| crystal | space group | case | theory | remark | result |
|---|---|---|---|---|---|
| SiClF2(ads) → SiF2(ads) + Cl(ads) on Ti5Si3(0001) with mixed Si/Ti termination | - | - | harmonic transition-state theory on RPBE//rev-vdW-DF2 | the program warned about an electronic state | log₁₀ of the forward rate constant kf (s⁻¹) at 200 °C 4.0; log₁₀ of the forward rate constant kf (s⁻¹) at 300 °C 5.5; log₁₀ of the forward rate constant kf (s⁻¹) at 400 °C 6.5; lg(k_rev/s⁻¹) at 300 °C, site-normalised, unit coverages -2.3 |
| surface reaction CNH(a) → CN(a) + H(a) on the Si termination of HfSi(210) (unit cell axes b < c < a) | - | - | harmonic transition-state theory on optB88-vdW//rev-vdW-DF2 | the same calculation in rev-vdW-DF2 missed its lab check on barriers | log₁₀ of the forward rate constant kf (s⁻¹) at 200 °C 4.6; log₁₀ of the forward rate constant kf (s⁻¹) at 300 °C 6.2; log₁₀ of the forward rate constant kf (s⁻¹) at 400 °C 7.3; lg(k_rev/s⁻¹) at 300 °C, site-normalised, unit coverages 4.7 |
| amorphous SiO2 with a surface OH density of 4.1 nm⁻² | - | surface O atom (bonded to H and Si, and to Mo of the adsorbate; donating an H bond to O; 0.1 Å below the adsorbate-free surface's top heavy atom) beside intact adsorbed MoCl5, coverage 0.69 per nm² | r2SCAN+rVV10 | one small patch, and a learned potential made the glass; the surface is metastable, as it has a lower form | O–H bond length 1.02 Å; O–Si bond length 1.64 Å; surface–adsorbate O–Mo bond length 2.23 Å; donated H-bond length (H···O) 1.49 Å |
| dissociation of adsorbed SiH(CH3)3 into adsorbed Si(CH3)3 and H on O-precovered Mo(110) (10.7 O atoms per nm²) | - | 1.12 nm² cell | RPBE//rev-vdW-DF2 | the layer has a lower arrangement that the search missed; the barrier may be too high, as the path starts above the reactants' lowest state; the saddle has no imaginary mode on a rigid slab; the clean surface's value is doubtful; it binds differently on the clean surface | difference in gas-referenced transition-state energy between the covered and clean surfaces (covered − clean) 0.41 eV |
| amorphous Ga2O3 | - | O atom (bonded to 3 Ga; 3.54 Å from the defect) at an O vacancy with one H 3.0 Å away (charge -1; as H on metal; the missing O was bonded to 3 Ga; the metals nearest to the vacant site are Ga at 1.5 Å, Ga at 1.8 Å, Ga at 2.3 Å, Ga at 3.2 Å and Ga at 3.5 Å) | r2SCAN | such values missed their lab check; a learned potential made the glass; metals trap two of the electrons | nuclear quadrupole coupling constant C_Q of ¹⁷O 5.56 MHz; ηQ 0.23 |
| borosilicate glass with an atomic ratio B:Si = 4:15 (modeled as Si30B8O72) | - | reaction Si-O + HCl → Si-Cl + H-O of one molecule with one Si-O bond, at one 1.62 Å bond picked as typical, with the attacked Si bonded to 4 O, and the leaving O to 2 Si at an angle of 151° to the bond, at the transition state | r2SCAN+rVV10 | the glass is a bond-switching model | Si–O distance (attacked atom to leaving atom) 1.84 Å; r(Si_attacked–Cl_molecule) 2.35 Å; r(Cl_mol···H_transferred) 1.77 Å; internuclear distance r from the migrating H to the leaving-group O 1.05 Å |
| gas-phase ligand exchange via proton transfer Co(CH2CHCH2)(CO)3 + CH3CH(CH3)OH → Co(CH3CH(CH3)O)(CO)3 + CH3CHCH2 | - | - | ωB97M-V//ωB97X-D3(BJ) | this method missed its lab check on activation energies | enthalpy of activation at 298 K (triplet pathway, from separated reactants) 97.2 kJ mol⁻¹ |
| A-type La2O3 | - | Si_La-v_O pair, charge +2, at a 6-fold site of O, C1 but nearly Cs symmetry, local vibrational mode: the 3rd highest of 4, mostly of atoms other than the defect's Si | PBEsol at r2SCAN's lattice | its lab check passed, but had no case like this | vibrational frequency in the harmonic approximation 770 1/cm |
| wurtzite AlN (0001) slab model (space group P63mc, 7 cation layers, no substrate) | - | 2×2 cell, with 3 × (OH⁻ added on the positive face and H⁺ added on the negative face), doped with 1 Lu for Al per 33 Å² cell, dopants in the outermost cation layer at the polarization's negative face | PBEsol on r2SCAN+rVV10 geometries | not checked against measurements; sensitive to the arrangement of H | change in the vacuum level difference across the slab relative to the undoped slab (positively polarised face minus negatively polarised face) -0.30 eV |
| bixbyite In2O3 | - | Pt_In defect, S6-symmetric In site, charge +2, 1 unpaired electron, no free-carrier scattering, 1e20 defects/cm³ | r2SCAN + T-matrix and Boltzmann transport | this method missed its lab check on dopants that give free carriers; the defect's scattering is probably a little low; leaves out scattering by the defect's spin or reorientation; sensitive to a small gap between the defect's levels | relative decrease in lattice thermal conductivity κL at 300 K 8.5 %; added lattice thermal resistivity Δ(1/κL) at 300 K 6.9 m K/kW |
| cyclo[CH2CH2CH2CHCH]* on Hf/N-terminated HfN(100) | - | - | RPBE//rev-vdW-DF2 | the same calculation in rev-vdW-DF2 missed its lab check | binding energy to the surface (negative if bound) -0.15 eV; E_f (vs. CH4(g), H2(g)) 5.22 eV |
| Al3Sc | Pm-3m | Be diffusion via vacancies, on Al's site, paired with a vacancy of Al | RPBE on r2SCAN geometries | the same calculation in r2SCAN missed its lab check | Q at fixed vacancy concentration 1.02 eV |
| bare 2×2-reconstructed Si(111) containing adatoms and rest atoms, following fluorine adsorption to 15.6 × 10¹⁴ cm⁻² | - | reaction HF(g) → F(surface) + 1/2 H2(g), 1.53 nm² cell | rev-vdW-DF2//r2SCAN+rVV10 | r2SCAN+rVV10 missed its lab check on metals; a rebuilt layer, which a real surface needn't reach | average reaction energy from zero to this coverage -1.50 eV |
| ZnSe | - | Li_Zn-v_Se pair, charge -1, C3v symmetry, local vibrational mode: the only one, 2-fold degenerate | HSE06 at r2SCAN's lattice | the structure may be metastable in r2SCAN | vibrational wavenumber in the harmonic approximation using a cell with 64 sites and a single k point 374 1/cm |
| clean monoclinic ZrO2(-111) surface | - | C atom (bonded to H and 2 C; one of 3 alike) of intact adsorbed pyridine, coverage 0.75 per nm² | PBEsol ΔSCF on r2SCAN+rVV10 geometries | not checked against measurements | shift in C 1s binding energy relative to C with H and 2 C neighbours in gas-phase pyridine, averaged over 3 such atoms -0.06 eV |
| isolated In adatom at the A step of stepped Os(0001) (square microfacet) | - | - | transition-state theory on PBEsol with r2SCAN+rVV10's prefactor | the same calculation in r2SCAN+rVV10 missed its lab check on barriers | per-path rate constant for hopping along the foot of the step at 25 °C 20000 s⁻¹; per-path rate constant for hopping along the foot of the step at 100 °C 860000 s⁻¹; per-path rate constant for hopping along the foot of the step at 250 °C 6.2e+07 s⁻¹; per-path rate constant for hopping along the foot of the step at 400 °C 6.7e+08 s⁻¹ |
| in-plane migration of the substitutional Mn plus Ru-site vacancy pair along the Σ3 (112)[1-10] symmetric tilt boundary of RuAl with the CsCl structure | - | - | r2SCAN | not checked against measurements | segregation energy relative to the same defect in bulk RuAl (negative = favourable) -0.41 eV |
| the reaction WO2* → WO* + O* on Si-terminated tetragonal WSi2(112) precovered with 16.9 Si per nm² | - | 1.24 nm² cell | r2SCAN+rVV10//rev-vdW-DF2 | the same calculation in rev-vdW-DF2 missed its lab check on clean surfaces' barriers; the surface itself rearranges; an adsorbed state may be short-lived; the layer has a lower arrangement that the search missed | activation energy (Ea) relative to the adsorbed reactant state 0.04 eV |
| a-InGaZnO (In:Ga:Zn = 2:2:1) | - | mean spectrum of 8 random O atoms, defect-free, quenched sample 5, 1 eV broadening, energy scale calibrated to ZnO's measured peak | r2SCAN with half a core hole | not checked against measurements; a learned potential made the glass | cross-section at the top of the only O K-edge NEXAFS peak 1.00 Mb |
| the aqueous oxidation of the Si-Si bond of SiF3-SiH2OH (a cluster model of silicon) by HO2⁻ | - | 3 further explicit waters, etchant at 1 mol/L, multistep oxidation | LC-ωPBE-D3(BJ)/SMD//B3LYP-D4 | this method missed its lab check | free energy of the pre-reaction complex with respect to the isolated reactants at 25 °C -18.9 kJ mol⁻¹; Gibbs free energy of the first transition state (Si-O bond formation and 3 H transfers) relative to the separated reactants at 25 °C -9.5 kJ mol⁻¹; free energy ΔG of the reaction intermediate referenced to infinitely separated reactants (adduct, 25 °C) -55.8 kJ mol⁻¹; Gibbs free energy of TS2 (Si–O bond formation, Si–Si and O–O bond cleavage, 3 H transfers) relative to the separated reactants at 25 °C -4.2 kJ mol⁻¹; Gibbs free energy of the product complex relative to the separated reactants at 25 °C -637.7 kJ mol⁻¹ |
| oxygen vacancy near the a-La2O3/a-HfO2 interface | - | 5.4 Å into the amorphous HfO2 from interface 1, at a site bonded to 3 Hf | HISS | one site in one model; a metastable level in HSE06; the glass itself may hold the carrier; the carrier is trapped on other atoms nearby; the same calculation in HSE06 missed its lab check | thermodynamic charge-state transition energy (0/-1) measured from the valence band top of amorphous La2O3 5.07 eV |
| a-InGaZnO (In:Ga:Zn = 3:1:1) | - | metal with a share of the trapped electrons at interstitial H (charge -1; with two electrons trapped on metals) | r2SCAN ΔSCF | not checked against measurements; a learned potential made the glass; without the cell's charged background, about 0.2 eV higher per unit of positive charge; most sites may ionize in a larger cell; some sites aren't minima in HSE06; some sites include a lasting rearrangement of the glass; most sites are probably less stable than at charge +1 | Zn 2p core-level shift (CLS) averaged over 8 Zn sites and referenced to the mean Zn binding energy in the defect-free film -0.01 eV; Zn 2p binding energy minus its mean value in the defect-free film (minimum over 8 Zn sites) -0.34 eV; highest Zn 2p core-level shift among 8 Zn sites, relative to the mean Zn 2p binding energy of the defect-free film 0.27 eV |
| InGaZnO4 | P2/m | W_In-v_Ga pair, with its cations ordered, on the In site with 6 O neighbours at a mean 2.19 Å, net spin 1 μB at charge +1 and 0 μB at charge 0, in a metastable form at charge +1 | HISS | the same atoms are lower as another defect; such barriers missed their lab check, and real ones can be far lower | classical electron capture barrier at charge +1 from the configuration coordinate diagram 0.25 eV; non-radiative electron-capture barrier by Marcus theory, starting from charge state +1 0.33 eV; Marcus activation energy for hole capture by the defect in charge state 0 0.00 eV |
| HfO2 with the monoclinic P21/c structure, Ho acceptors on 12.5% of the cation sublattice, O-site vacancies (3.12%) providing charge compensation | - | stress-free, one quasi-random Hf28Ho4O62 cell | r2SCAN+rVV10 | not checked against measurements | E − E_Pca2_1 -19.5 meV per formula unit |